## monoclinic HfTe6VZr (space group Cm, #8)
DFT (LDA) results
remark: doubtful: it includes the strain energy of another functional's geometry
alloy formation enthalpy from the C2/m parent compounds Zr2VTe6 and Hf2VTe6: -0.076 meV per atom

## hexagonal Ga3LaRu2 (space group P6/mmm, #191), neutral missing ruthenium atom (v_{Ru}), supercell size: 36 atoms
TM results
N(E) within ~0.4 eV of E_F: 0.809 states/eV per atom

## monoclinic S5SeSn2Zr (space group Cm, #8)
r2SCAN+D3(BJ) results
calculated maximum bandgap in the neighbourhood of the Fermi energy: 0.741 eV
calculated E_LUMO − E_HOMO: 0.741 eV

## D019 Fe3Ga (space group P63/mmc), Hg substituting for Ga, 1 in 6
PBEsol+DMFT results
largest persistent d-electron local moment in the paramagnet: 1.592 μ_B
highest instantaneous on-site magnetic moment of the d electrons: 2.245 μ_B

## Cs2PdH4 (space group I4/mmm)
DFT (r2SCAN) results
formation enthalpy: -0.35 eV/atom

## rhombohedral Al2B2O7V (space group R32, #155)
TASK results
maximum local spin moment: 2.749 μ_B

## TiPd2Sn (space group I4/mmm)
rev-vdW-DF2 results
N(E) within ~0.2 eV of E_F: 0.545 states/eV per atom
avg. Fermi velocity v_F: 2.939 10⁵ m/s

## rhombohedral B4Ni (space group R-3m, #166), (11-20) facet, 10.1 Å slab
DFT (LDA) results
WF: 5.42 eV

## SrMg11Pt (space group C2/m), La substituting for Sr, 1 in 4
DFT (r2SCAN) results
N(E) within ~0.4 eV of E_F: 0.467 states/eV per atom

## monoclinic Co2Se3Ti (space group P21/m, #11), sheet, 1-layer
hybrid DFT (HSE06) results
remark: doubtful
calculated energy gap: 0.53 eV

## rhombohedral C3Ta3W (space group R3m, #160), neutral oxygen in an interstitial position (O_{i}), pure-element reservoirs, 28-atom supercell
DFT (PBEsol) results
formation energy E_f: -2.87 eV

## cubic Co4Mn3Ti (space group Im-3m, #229)
DFT (r2SCAN) results
remark: doubtful
formation enthalpy: -0.31 eV/atom